First-principles data

formula  space group  system  method  remark  result
GaN  -  nitrogen self-interstitial, charge 0, Cs symmetry, local vibrational mode: the 2nd highest of 4, mostly of atoms other than the defect's N  r²SCAN  -  modal KE fraction (N neighbor, 1.35 Å from defect N) 0.87; fractional contribution to the mode kinetic energy from a Ga atom in the neighbourhood of the defect 0.03
quartz (SiO2)  P3221, trigonal  carbon incorporated on the silicon sublattice, charge +1, C1 symmetry, local vibrational mode: the highest of 2  r²SCAN  -  mode kinetic energy fraction on the defect C 0.67; fraction of the mode's kinetic energy on one O atom 1.27 Å from the defect C atom 0.20; fraction of the mode's kinetic energy on one O atom 1.28 Å from the defect C atom 0.08; tilt of the defect C atom's oscillation direction away from the c-axis 53 deg
diamond cubic Si  Fd-3m  C on Si's site next to interstitial Co, charge 0, C2v symmetry, local vibrational mode: the 3rd highest of 3 found about its light atoms  r²SCAN  further local modes may be missing  mode kinetic energy fraction on the defect C 0.80; higher of the kinetic energy distribution (KED) fractions for the 2 silicon atoms 1.99 Å from the defect's carbon 0.06; fraction of the mode's kinetic energy on a Si atom 1.99 Å from the defect's C atom (smaller fraction of 2 such atoms) 0.06; higher of the kinetic energy distribution (KED) fractions for the 2 silicon atoms 1.98 Å from the defect's carbon 0.03; fraction of the mode's kinetic energy on a Si atom 1.98 Å from the defect's C atom (smaller fraction of 2 such atoms) 0.02; tilt of the defect C atom's oscillation direction away from ⟨110⟩ 0 deg
β-Si3N4  P63/m  Ge on Si's site next to Si on N's site, charge +3, Cs symmetry, local vibrational mode: the highest of 4, mainly a stretch of N-Si  r²SCAN  may lie within the host's longitudinal optical band  fraction of the mode's kinetic energy on one N atom 1.66 Å from the defect Si atom 0.66; mode kinetic energy fraction on the defect Si 0.13
4H-SiC  -  carbon-carbon pair (C_{i}–C_{i}), 4H polytype, charge +2, Cs symmetry, local vibrational mode: the 4th highest of 4, in a phonon gap  r²SCAN  -  fraction of the mode's kinetic energy on one C atom 1.36 Å from the defect C atom 0.38; kinetic energy distribution (KED) fraction for one silicon atom 1.83 Å from the defect's carbon 0.12; fractional contribution of one of the defect's two carbon atoms to the kinetic energy of the mode 0.11; fraction of the mode's kinetic energy on one C atom 1.41 Å from the defect C atom 0.08